PBEsol run on Hf3Co [Pm-3n] finished: density of states within about 0.4 eV of the Fermi level = 1.296 states/eV per atom
HSEsol run on ZrTiO4, (110) film, about 7 Å thick ({100} on the underlying tetragonal axes) finished: calculated band gap = 4.23 eV
LDA run on Ir2PdSi2 [P4/mbm], (100) slab, 14.0 Å film finished: density of states within about 0.2 eV of the Fermi level = 0.435 states/eV per atom
PBEsol run on ScNiAl4 [P21/m], (110) slab, 11.4 Å film finished: density of states within about 0.2 eV of the Fermi level = 0.462 states/eV per atom
r2SCAN run on Au3In [Pmmn] finished: energy of formation = -0.14 eV per atom
LDA run on Au3InAl [P21/m], (001) surface, 16.1 Å film finished: density of states within about 0.2 eV of the Fermi level = 0.301 states/eV per atom
LDA run on CdZn4S2Te3 [R3m], (11-20) surface, 4.2 Å film finished: electron affinity = 3.60 eV
LDA run on Ti3Ir2NiGa2Si [Amm2] finished: energy of formation = -0.82 eV per atom
HSE06 run on HfZr3Bi4 [Pmmn], Ta substituting for Hf, 1 in 4 finished: substitution energy = 1.16 eV
PBEsol run on Sb4SiSe2S6 [R3m] finished: volume = 26.0 Å³ per atom
HSE12 run on V2W [P63/mmc], (10-10) slab, 8.5 Å film (remark: doubtful: it includes the strain energy of another functional's geometry) finished: surface energy = 3.45 J/m²
HSE06 run on 4H-Ag, (11-20) slab, 8.6 Å film finished: calculated band gap = 0.00 eV [lab value: bulk Ag (Fm-3m): band gap 0 eV (a metal, no gap)]
r2SCAN+rVV10 run on Ca2Nb2O7 [C2/m], (110) slab, 10.9 Å film finished: electron affinity = 2.52 eV
LDA run on SrRu2GeP [I4mm], neutral Ge interstitial, 25-atom cell finished: density of states within about 0.4 eV of the Fermi level = 0.363 states/eV per atom
HSE06 run on Rh2In5 [C2/m], (001) surface, 14.3 Å film finished: work function = 3.93 eV
r2SCAN run on Sr2Bi3 [Pnna], neutral interstitial oxygen, 40-atom cell, Bi-rich finished: defect formation energy = -2.62 eV
r2SCAN run on Sr4BiTe2Br [I4/mmm], (100) surface, 6.6 Å film finished: electron affinity = 2.23 eV
PBEsol run on Ti8C3N2 [C2/m] finished: density of states within about 0.4 eV of the Fermi level = 0.465 states/eV per atom
r2SCAN run on Nb2Pd9Bi [P4/mmm], neutral Pd vacancy (site 4 of 4), 24-atom cell, from the pure elements finished: defect formation energy = 1.36 eV
r2SCAN+rVV10+SOC run on SrZn4Ge3 [P4/mmm] finished: density of states within about 0.4 eV of the Fermi level = 0.203 states/eV per atom
PET-OMat-S (machine-learned potential) run on CaIrFeGe2 [I-4m2] finished: energy of formation = -0.48 eV per atom
vdW-DF-cx run on Pb8S5Se3 [Pmm2], neutral Se interstitial, 32-atom cell, from the pure elements (remark: doubtful: it includes the strain energy of another functional's geometry) finished: defect formation energy = 1.37 eV
MGGAC run on BaAu3Si [I4mm], neutral interstitial carbon, 25-atom cell finished: density of states within about 0.4 eV of the Fermi level = 0.378 states/eV per atom
HSE06 run on TiWB2 [Pmc21], (010) slab, 13.4 Å film (remark: doubtful: it includes the strain energy of another functional's geometry) finished: surface energy = 4.36 J/m²
LDA run on U2RuC2 [I4/mmm] finished: volume = 14.0 Å³ per atom
PBEsol run on BaRh2Si9 [P-1], neutral rhodium vacancy (site 1 of 2), 48-atom cell, from the pure elements finished: defect formation energy = 4.25 eV
mBEEF run on K2HgSnSe4 [I-42m], gold dopant on a mercury site, 1 in 4 (remark: doubtful: it includes the strain energy of another functional's geometry) finished: substitution energy = 1.29 eV
HSE06 run on Li2FeAlO4 [Pmn21], neutral Fe-on-Al antisite, 32-atom cell finished: calculated widest gap near the Fermi level = 3.756 eV, calculated gap between filled and empty levels = 3.756 eV, net spin moment of the cell = 25 μB, largest spin moment on one atom = 4.150 μB
r2SCAN run on CsBrF6 [R-3m], (11-20) surface, 14.4 Å film finished: ionization potential = 8.16 eV
PBEsol run on Ag2Al2S2TeSe [P1] finished: mean electron mass = 0.16 electron masses
r2SCAN0 run on MgHfN2 [I41/amd], gold dopant on a magnesium site, 1 in 8 (remark: doubtful) finished: calculated gap between filled and empty levels = 0.000 eV, net spin moment of the cell = 0.500 μB, largest spin moment on one atom = 0.195 μB
TASK run on BaSr2AlO [Pmmm] finished: density of states within about 0.4 eV of the Fermi level = 0.632 states/eV per atom